AlH3(N(CH3)3) adsorbate on the Al,Sc-terminated Al3Sc(111) slab bearing 3.4 preadsorbed N(CH3)2 per nm², 1.16 nm² cell by rev-vdW-DF2 (remark: the layer rearranges into a higher form than its reference, and a lower one may exist; an adsorbed state may be short-lived) -> shortest bond between an Al atom of the adsorbate and an Al atom of the surface 2.71 angstrom, minimum adsorbate–surface Al–Sc distance 2.89 angstrom, minimum adsorbate–surface H–Sc distance 2.02 angstrom, minimum adsorbate–surface H–Al distance 1.86 angstrom, d(Al–N) in the adsorbate 2.14 angstrom, d(C–N) in the adsorbate 1.48 angstrom